Q: What does r²SCAN+U+rVV10 give for TlAg2CrCl8 in P2/m?
A: The formation energy per atom is -0.94 eV/atom.

Q: What does DFT-r2SCAN give for Cu₂MgPtSc₄ in R3̄m?
A: The maximum ρλ over the transport axes is 20.4 ×10⁻¹⁶ Ω m².

Task: estimate the DFT-r2SCAN result for lithium beryllium phosphate in I4̄.
Answer: m_h (∥ ab) 6.4 m0 and hole eff. mass (c direction) 9.4 m0

Experimentally, B2EuRh3 (phase not stated) has a saturation moment per atom of 0.0933 μB (ground state).
Q: What does DFT-r2SCAN give for B₂EuRh₃ in P6/mmm?
A: The magnetization is 1.01 T and the spin polarization P at the Fermi energy is 41 %.

Q: What does DFT-r2SCAN give for BCu₃O₅ in P2₁/c?
A: The energy above the convex hull is 28 meV per atom, the cohesive energy per atom is 4.78 eV/atom and the mass per unit volume is 5.20 g/cm3.

Q: What does DFT-r2SCAN give for CaAgAuZn2 in Imm2?
A: The elastic modulus c44 is 17.8 GPa, the elastic modulus c55 is 22.3 GPa and the elastic modulus c66 is 27.1 GPa.

Task: estimate the DFT-r2SCAN result for Co₂LaMn in R3̄m.
Answer: cell volume per atom 19.7 Å³ per atom

Task: estimate the r²SCAN shifted to the HSE06 gap result for Ir₅Nb₄Sb₅ in I4̄.
Answer: long-wavelength index of refraction 4.00, ion-clamped dielectric constant 16.0, refractive index at 589 nm 5.14, long-wavelength Δn 0.015, double refraction for 589 nm light 0.027 and threshold energy for direct absorption of 1 per micrometer 1.92 eV